Calculated properties

With SCAN, we obtain for B_C in calcite-type FeCO3 (25% B) a density of states within about 0.4 eV of the Fermi level of 0.505 states/eV per atom, a spin polarisation near the Fermi level of -100 %, a net spin moment of the cell of 17 μB and a largest spin moment on one atom of 3.924 μB. With r²SCAN, we obtain for V_Mo^{0} in NbMoAl10 (R-3, #148) (48-atom cell) a density of states within about 0.4 eV of the Fermi level of 0.247 states/eV per atom. With PBE, we obtain for the (010) surface of TiNbO4 (Cmmm) (3.4 Å film) a mean distance to the nearest neighbour of 1.954 Å, a distance between the film's outermost nuclei of 2.549 Å and a shortest distance between two atoms of 1.945 Å. Calculations on a freestanding sheet of MoSSe (P-3m1, #164) (3 layers) with LDA (remark: doubtful) yield an ionization energy of 5.45 eV. Calculations on WS3 (Pm-3m, #221) with HSE06 yield a calculated band gap of 0.00 eV. Calculations on GaAlO3 (R3c) with PBEsol yield a volume of 9.1 Å³ per atom. Calculations on a freestanding sheet of SnSSe (C2/m, #12) (2 layers) with PBE+D3(BJ) yield a mean distance to the nearest neighbour of 2.635 Å, a height between the outermost atoms of 9.242 Å and a mean spacing of the layers of 5.971 Å. Calculations on Zn5S2Se2Te (Imm2, #44) with HSE03 yield a calculated band gap of 1.96 eV. With PBEsol, we obtain for Sc2AlInN4(010) (Cm, #8) (4.7 Å film) an ionization energy of 4.19 eV. With LDA, we obtain for AlBP2 (C2/m) a density of states within about 0.2 eV of the Fermi level of 0.085 states/eV per atom. With revPBE, we obtain for Na2MnCl4(010) (Pbam, #55) (6.0 Å film) an ionization energy of 5.22 eV. Calculations on a neutral H interstitial in In (Fm-3m) (27-atom cell) with PBEsol yield a density of states within about 0.4 eV of the Fermi level of 0.449 states/eV per atom. Calculations on Nb2W3Mo2(100) (C2/m, #12) (9.9 Å film) with r²SCAN yield a density of states within about 0.2 eV of the Fermi level of 0.700 states/eV per atom. With AM05, we obtain for Ta_Hf in t-HfO2 (under -2% of biaxial strain in the (001) plane, 1 in 8) a net spin moment of the cell of 1 μB and a largest spin moment on one atom of 0.671 μB. With PET-OMat-S (machine-learned potential), we obtain for Fe3Ni5 (P2/m) a bulk modulus of 250 GPa. With PBEsol, we obtain for the (110) surface of bcc Fe (Im-3m) (9.8 Å film) a work function of 5.00 eV. As measured, it has a work function of 5.05 eV (bcc, single crystal, (110) face). With PBEsol, we obtain for V_S^{0} (next to 6 Pb) in Pb2SnS3 (P-3m1, #164) (24-atom cell) a mean outward shift of the defect site's first shell of neighbours of -0.071 Å and a largest shift of a host atom of 0.113 Å. With LDA, we obtain for the (110) surface of VFeCoAl (F-43m) (4.0 Å film) a surface energy of 2.64 J/m². With PW91, we obtain for tetragonal BaO2(001) (I4/mmm, #139) (10.4 Å film) a surface energy of 0.27 J/m². Calculations on Cd2MgZnS2Se2 (Fmm2, #42) with PBE yield a mean distance from Mg to its 4 nearest neighbours of 2.539 Å. With PBEsol, we obtain for Zn substituting for Ga in Ga2S2Te (I41md) (6.25% Zn) a lattice constant a of 7.059 Å, a lattice constant c of 10.18 Å, a mean distance from the doped site to its 4 nearest neighbours of 2.412 Å and a change in volume per atom of -0.399 %. Calculations on Pd3PtSe4S4 (P-1, #2) with PBEsol yield a mean distance from Pt to its 4 nearest neighbours of 2.338 Å. With PBE, we obtain for beta-PbF2(111) (10.4 Å film) a surface energy of 0.20 J/m². Calculations on V_N^{0} (site 1 of 3) in Ga5AlN5P (R3, #146) (24-atom cell, from the pure elements) with PBEsol yield a formation energy of 3.03 eV.